First-principles data

r2SCAN+rVV10 run on TaB(111) [Cmcm] with an Al(111) [Fm-3m] overlayer finished: work of separation = 3.25 J/m², shortest distance across = 2.18 Å, contact potential = -0.266 eV
r2SCAN+rVV10 with HSE06 band edges run on CdBr2(0001) [P6_3mc] [4H polytype] deposited on CdS(10-10) [P6_3mc] finished: valence offset (film less substrate) = -1.67 eV, conduction offset (film less substrate) = 0.0233 eV
r2SCAN+rVV10 run on scheelite-structured BaWO4(101)–Cu(111) interface finished: spacing = 2.46 Å
DFT (r2SCAN) run on Ir2HfSi (Pnma) finished: density = 15.97 g/cm³, energy above competing phases = 38 meV/atom, cohesive energy = 7.30 eV/atom, states at Fermi level = 0.54 per eV per atom
r2SCAN+rVV10 run on La2BiO2(103) [I4/mmm] with an Al(110) [Fm-3m] overlayer, lattice match 4 finished: work of separation = 1.20 J/m², shortest distance across = 1.81 Å, contact potential = 0.566 eV
a dielectric-dependent hybrid + SOC run on interface of β-AlInxGa1−xO3 (x = 0.5) with β-(AlxGa1−x)2O3 (x = 0.125), coherently strained to (−201)-oriented β-Ga2O3 finished: electron barrier from the first layer into the second = -0.132 eV, computed first layer's gap = 5.13 eV, computed second layer's gap = 5.25 eV
DFT (r2SCAN) run on B1 Cu2 Ga1 Se4 (I-4) finished: formation energy = -0.4 eV per atom
HSE06 + SOC run on interface of In0.5625Al0.4375As0.375P0.625 with InxGa1−xAs (x = 0.5), coherently strained to (001)-oriented InP finished: electron barrier from the first layer into the second = -0.686 eV, hole barrier from the first layer into the second = -0.398 eV, computed first layer's gap = 1.74 eV, computed second layer's gap = 0.652 eV